transition-state theory on RPBE with PBEsol's prefactor gives a single Pd atom adsorbed at the B step edge (triangular microfacet) of Ru(0001) (remark: the same calculation in r2SCAN+rVV10 missed its lab check on barriers; only a scale, as the barrier is under 3 kT) a rate per path of hopping on the terrace (400 °C) of 1e+11 s⁻¹.

transition-state theory on RPBE with r²SCAN+rVV10's prefactor gives a single Nb atom adsorbed at the B step edge (triangular microfacet) of Au(111) (remark: the same calculation in r2SCAN+rVV10 missed its lab check on barriers; only a scale, as the barrier is under 3 kT) a rate per path of hopping on the terrace (400 °C) of 1.9e+11 s⁻¹.

transition-state theory on r²SCAN+rVV10 with PBEsol's prefactor gives a single Hf atom adsorbed at the B step edge (triangular microfacet) of Rh(111) (remark: this method missed its lab check on barriers; the slab's magnetism may be an artefact) a rate per path of hopping on the terrace (25 °C) of 4.5e+06 s⁻¹, a rate per path of hopping on the terrace (100 °C) of 6e+07 s⁻¹, a rate per path of hopping on the terrace (250 °C) of 1.1e+09 s⁻¹ and a rate per path of hopping on the terrace (400 °C) of 5.9e+09 s⁻¹.

transition-state theory on r²SCAN+rVV10 with PBEsol's prefactor predicts that an isolated Ta adatom at the A step of stepped Pt(111) (square microfacet) (remark: this method missed its lab check on barriers; the adatom is metastable, as it's lower once it enters or rearranges the surface; the slab's magnetism may be an artefact; only a scale, as the barrier is under 3 kT) has a rate per path of hopping on the terrace (250 °C) of 1.8e+11 s⁻¹ and a rate per path of hopping on the terrace (400 °C) of 3.4e+11 s⁻¹.

transition-state theory on PBEsol gives a single Hf atom adsorbed at the B step edge (triangular microfacet) of Ti(0001) (remark: the same calculation in r2SCAN+rVV10 missed its lab check on barriers; the adatom is metastable, as it's lower once it enters or rearranges the surface; the prefactor is assumed, and may be tenfold off; only a scale, as the barrier is under 3 kT) a rate per path of hopping on the terrace (25 °C) of 1.1e+12 s⁻¹, a rate per path of hopping on the terrace (100 °C) of 1.2e+12 s⁻¹, a rate per path of hopping on the terrace (250 °C) of 1.3e+12 s⁻¹ and a rate per path of hopping on the terrace (400 °C) of 1.3e+12 s⁻¹.

transition-state theory on PBEsol predicts that an isolated Mn adatom at the A step of stepped Pd(111) (square microfacet) (remark: the same calculation in r2SCAN+rVV10 missed its lab check on barriers) has a rate per path of hopping on the terrace (25 °C) of 4.6e+10 s⁻¹ and a rate per path of hopping on the terrace (100 °C) of 1e+11 s⁻¹.

transition-state theory on r²SCAN+rVV10 with PBEsol's prefactor predicts that a single W adatom at a close-packed step of Nb(110) (remark: this method missed its lab check on barriers; the adatom is metastable, as it's lower once it enters or rearranges the surface; the program warned about an electronic state; the slab's magnetism may be an artefact) has a rate per path of hopping on the terrace (25 °C) of 7300 s⁻¹, a rate per path of hopping on the terrace (100 °C) of 340000 s⁻¹, a rate per path of hopping on the terrace (250 °C) of 2.7e+07 s⁻¹ and a rate per path of hopping on the terrace (400 °C) of 3e+08 s⁻¹.

transition-state theory on r²SCAN+rVV10 predicts that a single Al atom adsorbed at the B step edge (triangular microfacet) of Mg(0001) (remark: this method missed its lab check on barriers; the adatom is metastable, as it's lower once it enters or rearranges the surface; only a scale, as the barrier is under 3 kT) has a rate per path of hopping on the terrace (25 °C) of 1.2e+12 s⁻¹, a rate per path of hopping on the terrace (100 °C) of 1.3e+12 s⁻¹, a rate per path of hopping on the terrace (250 °C) of 1.5e+12 s⁻¹ and a rate per path of hopping on the terrace (400 °C) of 1.6e+12 s⁻¹.

transition-state theory on r²SCAN+rVV10 predicts that a single Bi atom adsorbed at the B step edge (triangular microfacet) of Al(111) (remark: this method missed its lab check on barriers; only a scale, as the barrier is under 3 kT) has a rate per path of hopping on the terrace (400 °C) of 9.1e+10 s⁻¹.

transition-state theory on RPBE predicts that an isolated Nb adatom at the A step of stepped Ni(111) (square microfacet) (remark: the same calculation in r2SCAN+rVV10 missed its lab check on barriers; the adatom is metastable, as it's lower once it enters or rearranges the surface) has a rate per path of hopping on the terrace (25 °C) of 8.8e+10 s⁻¹.

transition-state theory on RPBE with r²SCAN+rVV10's prefactor gives an isolated Sn adatom at the A step of stepped Cu(111) (square microfacet) (remark: the same calculation in r2SCAN+rVV10 missed its lab check on barriers; only a scale, as the barrier is under 3 kT) a rate per path of hopping on the terrace (25 °C) of 3.2e+11 s⁻¹, a rate per path of hopping on the terrace (100 °C) of 4.2e+11 s⁻¹, a rate per path of hopping on the terrace (250 °C) of 5.6e+11 s⁻¹ and a rate per path of hopping on the terrace (400 °C) of 6.7e+11 s⁻¹.

transition-state theory on PBEsol with r²SCAN+rVV10's prefactor predicts that a single Ti adatom at an A step (with a square microfacet) of Ir(111) (remark: the same calculation in r2SCAN+rVV10 missed its lab check on barriers) has a rate per path of hopping on the terrace (25 °C) of 280000 s⁻¹, a rate per path of hopping on the terrace (100 °C) of 7.6e+06 s⁻¹, a rate per path of hopping on the terrace (250 °C) of 3.2e+08 s⁻¹ and a rate per path of hopping on the terrace (400 °C) of 2.6e+09 s⁻¹.

transition-state theory on RPBE with r²SCAN+rVV10's prefactor predicts that an isolated Hf adatom at the A step of stepped Re(0001) (square microfacet) (remark: the same calculation in r2SCAN+rVV10 missed its lab check on barriers; only a scale, as the barrier is under 3 kT) has a rate per path of hopping on the terrace (250 °C) of 8.8e+10 s⁻¹ and a rate per path of hopping on the terrace (400 °C) of 1.6e+11 s⁻¹.

transition-state theory on r²SCAN+rVV10 with PBEsol's prefactor predicts that a single Sb adatom at a close-packed step of V(110) (remark: this method missed its lab check on barriers) has a rate per path of hopping on the terrace (25 °C) of 4.1e+06 s⁻¹, a rate per path of hopping on the terrace (100 °C) of 5.3e+07 s⁻¹, a rate per path of hopping on the terrace (250 °C) of 1e+09 s⁻¹ and a rate per path of hopping on the terrace (400 °C) of 5.1e+09 s⁻¹.

transition-state theory on RPBE with r²SCAN+rVV10's prefactor gives a single Al adatom at a B step (with a triangular microfacet) of Zn(0001) (remark: the same calculation in r2SCAN+rVV10 missed its lab check on barriers; the adatom is metastable, as it's lower once it enters or rearranges the surface; probably depends on the cell's size; the prefactor is assumed, and may be tenfold off) a rate per path of hopping on the terrace (25 °C) of 6.9e+10 s⁻¹ and a rate per path of hopping on the terrace (100 °C) of 1.5e+11 s⁻¹.